atomic F adlayer on the Si-terminated NiSi₂(111) surface, 9.8 fluorine atoms per square nanometer by rev-vdW-DF2 (remark: this method missed its lab check on pure metals; metastable, as a structure with another adatom moved lies lower) => E_ads per F atom vs. gas-phase HF − ½ H₂, negative when exothermic -1.19 eV